DFT results

formula	case	method	remark	O 1s binding energy shift in the initial-state approximation, relative to the O mean in the pristine film [eV]	initial-state O 1s core-level shift (CLS) from the same atom's binding energy in the pristine structure [eV]
InGaZnO4 quenched into the amorphous state at 270 K ps⁻¹	O atom (bonded to 2 In and 1 Ga; 2.97 Å from the defect) at interstitial H (charge -1; as a hydroxyl; nearest metals Ga at 2.3 Å, Ga at 2.6 Å, In at 2.9 Å, Ga at 2.9 Å and Zn at 3.0 Å)	DFT (r2SCAN)	not checked against measurements; a learned potential made the glass; metals trap two of the electrons, and in HSE06 such forms are almost never as stable as charge +1; includes a lasting rearrangement of the glass; without the cell's charged background, about 0.2 eV higher per unit of positive charge; with the core hole its sign may differ	-0.66	-0.30
amorphous mixed oxide of indium, gallium and zinc in the atomic proportions 5:1:6	O atom (bonded to 3 In and 1 Zn; 3.38 Å from the defect) at an O vacancy holding two H (charge +2; as one H on metal and a hydroxyl; the missing O was bonded to 1 In and 3 Zn; nearest metals Zn at 1.8 Å, In at 2.0 Å, Zn at 2.4 Å, Zn at 2.4 Å and In at 3.6 Å)	DFT (r2SCAN)	not checked against measurements; a learned potential made the glass; includes a lasting rearrangement of the glass; without the cell's charged background, about 0.2 eV higher per unit of positive charge; with the core hole its sign may differ	0.27	0.12
amorphous In-Ga-Zn oxide (In:Ga:Zn = 2:1:1)	O atom (bonded to 3 In and 1 Ga; 3.45 Å from the defect) at an O vacancy holding two H (charge +2; as one H on metal and a hydroxyl; the missing O was bonded to 2 In and 2 Zn; nearest metals Zn at 1.9 Å, In at 2.2 Å, In at 2.2 Å, Zn at 2.6 Å and Zn at 3.5 Å)	DFT (r2SCAN)	not checked against measurements; a learned potential made the glass; without the cell's charged background, about 0.2 eV higher per unit of positive charge; with the core hole its sign may differ	0.69	0.26
amorphous In-Ga-Zn oxide (In:Ga:Zn = 4:2:3)	O atom (bonded to 2 In and 1 Ga; 3.27 Å from the defect) at an O vacancy (charge 0; the missing O was bonded to 2 In and 1 Ga; nearest metals Ga at 1.4 Å, In at 1.8 Å, In at 2.3 Å, Zn at 2.7 Å and Zn at 3.4 Å)	DFT (r2SCAN)	not checked against measurements; a learned potential made the glass; with the core hole its sign may differ	-0.16	0.19